BiAgLi2Br6 (C2, monoclinic) by r²SCAN+rVV10 => energy separation between the two highest valence bands 0.09 eV
Hg2TeI (Ima2) by r²SCAN+rVV10 => 5d-projected electron count per Hg site in the occupied bands 10, centroid of the occupied Hg 5d PDOS (E_F = 0) -7.25 eV, 5s-projected electron count per Te site in the occupied bands 1.9, centroid of the occupied Te 5s PDOS (E_F = 0) -12.22 eV, 5p-projected electron count per Te site in the occupied bands 4.5, centroid of the occupied Te 5p PDOS (E_F = 0) -3.65 eV
IrLa6Ge2 (P-62m, hexagonal) by r2SCAN => volume per atom 29 Å3/atom
SrPtZn2Ge (Imm2) by r2SCAN => interband contribution to ε_2 at 0.5 eV 47, interband contribution to ε_2 at 0.75 eV 27, interband contribution to ε_2 at 1 eV 20, interband contribution to ε_2 at 1.25 eV 20, interband contribution to ε_2 at 1.5 eV 18, interband contribution to ε_2 at 2 eV 10
GaZrSc (P63/mmc, hexagonal) by r2SCAN => E_form -0.5 eV atom⁻¹
Eu3AsSe2 (Immm, orthorhombic) by r²SCAN+rVV10 => average net Bader charge per Eu atom 1.51 e, average net Bader charge per As atom -1.73 e, average net Bader charge per Se atom -1.40 e
RuMgTeO6 (P42nm, tetragonal) by r2SCAN => largest on-site spin moment (sphere-integrated) 1.14 Bohr magnetons, ΔE (lowest non-altermagnetic order minus lowest altermagnetic order) -6.0 meV per magnetic atom
SrGdO(BO3) (Pnma) by r2SCAN => E_form -3.3 eV atom⁻¹
PtCuLiO4 (Imma, orthorhombic) by r2SCAN => E_form -1.0 eV atom⁻¹
Eu4As2O (I4/mmm, tetragonal) by r²SCAN+rVV10 => bulk elastic modulus 59 GPa
VCoNi2 (P4/mmm) by r2SCAN => principal component of the electric field gradient at the vanadium site 0.16 ×10²¹ V/m², η of the EFG at V 0.00, size of the V NMR quadrupolar coupling C_Q 0.199 MHz, max. NQR freq. (V) 0.043 MHz, principal component of the electric field gradient at the cobalt site -1.50 ×10²¹ V/m², η of the EFG at Co 0.00
Zr3Hf2P2Te4 (R-3m, rhombohedral) by r²SCAN+rVV10 => mean Hf Bader volume 13.8 Å³, mean Zr Bader volume 15.3 Å³, mean P Bader volume 23.5 Å³, mean Te Bader volume 33.9 Å³